First-principles data

crystal & space group & case & method & remark & result \\
\hline
dissociation of adsorbed SiHBr$_2$ into SiBr$_2$* and H* on Si-terminated t-WSi$_2$(112) (tetragonal) & - & - & rev-vdW-DF2 & not checked against measurements & ΔE$_{rxn}$ (species adsorbed separately) -0.37 eV \\
first transition state in the aqueous cleavage of the Si-C bond of Si(OH)3-C≡CH (a cluster model of a low-k film, as made or after a plasma) by acid hydrolysis with H3O⁺ & - & 3 further explicit waters, etchant at 1 mol/L, associative path; at this point: Si-O forms & ωB97M-V/SMD//B3LYP-D4 & - & Si-C Wiberg bond order (bond to the leaving group) 0.74; IAO net charge q(Si) of the central atom 1.82 e; charge of the departing C atom in the intrinsic atomic orbital basis -0.49 e; Wiberg bond order (WBO) of the forming silicon–oxygen bond 0.21 \\
monoclinic HfO2 & P21/c & interstitial N next to interstitial N, charge +1, spin 1/2, about C1 symmetry, nucleus: Hf with 7 O at 2.05 to 2.36 Å and 1 N at 2.31 Å, 3.35 Å from the atom with the most spin & PBEsol on HSE06 geometries & this charge is never the stable one & ∫(ρ↑ − ρ↓) dV over the atom's Voronoi cell 0.015 electrons \\
Si(100)-(2×1), with one H on each dimer atom & - & reaction Si-H* + aniline → Si-NHPh* + H2, 1.18 nm² cell & ωB97M-V//r²SCAN+rVV10 & not checked against measurements & E(adsorbed products) − E(separated reactants) -0.47 eV; reaction energy from the separated reactants to the separated products -0.38 eV; desorption energy of the gaseous by-product 0.09 eV \\